Computed values

Crystal & Symmetry & Theory & m$_e$* (DOS) [m_0] & N$_C$ (300 K) [cm^-3] & Energy separation between the two lowest conduction bands [eV] & Hole effective mass [m_0] & Hole density-of-states effective mass [m_0] & N$_V$ (300 K) [cm^-3] \\
\hline
Nb$_2$ScRb$_3$O$_8$ & P$\bar{3}$m1, trigonal & r2SCAN meta-GGA & 2.0 & 7.3e+19 & 0.00 & 3.2 & 8.2 & 5.9e+20 \\
Cd$_2$HgSe$_2$S & Cmc2$_1$, orthorhombic & r2SCAN+rVV10 & 0.076 & 5.2e+17 & 1.52 & 1.0 & 1.3 & 3.7e+19 \\